Calculated properties

Q: What does PBEsol (partly with r2SCAN force constants) + T-matrix and Boltzmann transport give for an Al_B center in zinc-blende BP (neutral, 1e20 defects/cm³) (remark: the same calculation in r2SCAN missed its lab check)?
A: The lattice thermal conductivity suppression (1 − κL/κL,0) at 300 K is 55 % and the excess thermal resistivity at 300 K is 2.5 m K/kW.

Q: What does scalar-relativistic r2SCAN give for an isolated neutral Zn–Ir atom pair (lowest electronic state found)?
A: The highest occupied one-electron energy level at an internuclear separation of 0.8 Å is -5.23 eV, the highest occupied one-electron energy level at an internuclear separation of 0.9 Å is -5.12 eV, the highest occupied one-electron energy level at an internuclear separation of 1 Å is -4.99 eV, the highest occupied one-electron energy level at an internuclear separation of 1.1 Å is -4.86 eV, the highest occupied one-electron energy level at an internuclear separation of 1.2 Å is -4.77 eV and the highest occupied one-electron energy level at an internuclear separation of 1.3 Å is -4.72 eV.

Q: What does ωB97X-D3(BJ) give for gaseous Mo(allyl)(CO)2 (name: (allyl)dicarbonylmolybdenum) (remark: a ground state's spin is unsure)?
A: The shortest Mo–C bond length (central atom to ligand) is 1.895 Å, the largest Mo–C separation between centre and ligand is 2.255 Å, the θ(C–Mo–C) is 90 °, the smallest C-Mo-allyl angle is 97 degrees and the largest C-Mo-allyl angle is 116 degrees.

Task: estimate the r²SCAN result for a Zn atom (bonded to 4 O; 3.35 Å from the defect) at an O vacancy (charge +2; the missing O was bonded to 1 In and 3 Zn; nearest metals In at 2.3 Å, Zn at 2.4 Å, Zn at 2.5 Å, Zn at 2.7 Å and Zn at 3.3 Å) in amorphous indium-zinc oxide (1:2 In:Zn) (remark: not checked against measurements; a learned potential made the glass; without the cell's charged background, about 0.2 eV higher per unit of positive charge; with the core hole its sign may differ).
Answer: ΔEB(Zn 1s, initial state) with respect to the pristine-film Zn average 0.05 eV and Zn 1s BE shift (initial state only, same atom, defective minus pristine) -0.05 eV

Q: What does r2SCAN on r2SCAN+rVV10 geometries give for an O atom (in ClMoO2; bonded to Mo) of the adsorbed product of the step O-H* + MoO2Cl2 → O-MoO2Cl* + HCl on hydroxylated wurtzite ZnO(0001), with 5.6 bridging OH per nm² (coverage 0.92 per nm²) (remark: the slab has an unscreened polarization field; the product may have lower forms; less sure, as electrons probably drifted into a level that the hole pulls down)?
A: The Bader charge on O in the core-hole state, including the charge of the hole is -0.51 e and the number of electrons gained by the adsorbate on core-hole formation from Bader analysis, which overestimates the charge transfer is 0.44.

Task: estimate the rev-vdW-DF2//r2SCAN+rVV10 result for BF3 adsorbed on Si(100)-(2×1), with one H on each dimer atom (coverage 0.85 per nm², intact) (remark: not checked against measurements).
Answer: adsorption energy, negative when adsorption is favourable -0.17 eV

Q: What does r²SCAN give for interstitial H in amorphous In-Ga oxide (In:Ga = 3:1) (charge -1, as a hydroxyl whose O is bonded to Ga at 1.99 Å, In at 2.13 Å, with the next O 1.56 Å from H) (remark: a learned potential made the glass; this method's wavenumbers just missed their lab check)?
A: The calculated harmonic O-H stretch frequency is 3189 1/cm, the O-H bond length is 0.987 Å and the net atomic charge of H from Bader analysis is 0.63 e.

Task: estimate the r2SCAN on r2SCAN+rVV10 geometries result for a C atom (bonded to O, and to N and Si of the surface) of intact adsorbed CO on bare β-Si₃N₄ (0001) surface (coverage 0.67 per nm²) (remark: the surface is metastable, as it has a lower form; less sure, as electrons probably drifted into a level that the hole pulls down).
Answer: Bader charge on C in the core-hole state, including the charge of the hole -0.02 e and number of electrons gained by the adsorbate on core-hole formation from Bader analysis, which overestimates the charge transfer 1.41

Q: What does scalar-relativistic r2SCAN give for an isolated neutral Cl–Ti atom pair (lowest electronic state found)?
A: The gap from the lowest to the next electron configuration found with the atoms 0.2 Å apart is 0.71 eV, the gap from the lowest to the next electron configuration found with the atoms 0.25 Å apart is 0.43 eV, the gap from the lowest to the next electron configuration found with the atoms 0.45 Å apart is 0.19 eV, the gap from the lowest to the next electron configuration found with the atoms 0.7 Å apart is 0.09 eV, the gap from the lowest to the next electron configuration found with the atoms 0.8 Å apart is 0.19 eV and the gap from the lowest to the next electron configuration found with the atoms 0.9 Å apart is 0.77 eV.

Task: estimate the HSE result for the tetragonal (P42/nmc) phase of Hf₀.₂₅Zr₀.₇₅O₂ doped with Ca on 3.12% of cation sites, with 1.56% of the O sites vacant for charge compensation (stress-free, one quasi-random Zr24Hf7CaO63 cell) (remark: not checked against measurements).
Answer: theoretical Eg (counting any defect levels) 5.6 eV

Task: estimate the r²SCAN result for a free-standing 1.75 nm thick (0001) film of MoP (P-6m2) (11 atomic layers, both faces Mo-terminated, with 5.5 O atoms/nm² adsorbed in an ordered layer on the top face).
Answer: relaxed d_1,2 (top layer = 1) 1.480 Å, relaxed d_2,3 (top layer = 1) 1.652 Å and relaxed d_3,4 (top layer = 1) 1.577 Å

Q: What does HSE06 on r2SCAN geometries give for an O atom (bonded to 2 Ga and 1 Zn; 3.56 Å from the defect) at an O vacancy holding one H (charge -1; as H on metal; the missing O was bonded to 3 Ga; nearest metals Ga at 1.3 Å, Ga at 2.0 Å, Ga at 2.4 Å, Ga at 3.0 Å and Ga at 3.5 Å) in amorphous gallium-zinc oxide (5:1 Ga:Zn) (remark: such values missed their lab check; a learned potential made the glass; metals trap two of the electrons, and in HSE06 such forms are almost never as stable as charge +1)?
A: The ¹⁷O QCC (C_Q) is 3.75 MHz.

Q: What does rev-vdW-DF2//r2SCAN+rVV10 give for the reaction MoCp2H2 → MoH(C5H5)2* + H* (MoCp2H2 = bis(cyclopentadienyl)dihydridomolybdenum) on bare Co(0001) slab (0.84 nm² cell) (remark: not checked against measurements)?
A: The ΔE, separated reactants → adsorbed products, annealed surface is -2.02 eV.

Task: estimate the HISS result for a Si dangling bond (backed by two Si and one Ge, a model of the Pb1 centre) near the interface of SiO₂ on Si₀.₇₅Ge₀.₂₅(001) coherently strained to Si (1.0 Å into the Si0.75Ge0.25 from interface 1, total charge 0, reaction: Si• + HF → Si-F + H) (remark: one path at one site in one model; a route with other bond changes is lower; an end point may not be fully relaxed; more than one step, with one saddle converged; not checked against measurements).
Answer: reverse activation energy 1.48 eV

Task: estimate the RPBE//rev-vdW-DF2 result for the reaction AlCpCl* → AlCl* + (Cp)* on Al-terminated Al3Ti(110).
Answer: forward activation barrier from the adsorbed reactant 0.60 eV

Task: estimate the GGA-PBEsol result for fcc Ir Σ3(112)[11̄0] symmetrical tilt grain boundary with S solute (one solute atom per 0.72 nm²) (remark: only its sign in r2SCAN was checked against measurements).
Answer: Rice-Wang change in work of separation per solute atom, solute left in its as-cleaved position (negative if embrittling) -2.20 eV